Calculations on Hg4Sn2SiGeAs8 (Amm2) with PBEsol yield a density of states within about 0.4 eV of the Fermi level of 0.202 states/eV per atom and an energy of mixing from Hg2SnSiAs4 and Hg2SnGeAs4 in the I-42m structure of 0.876 meV/atom.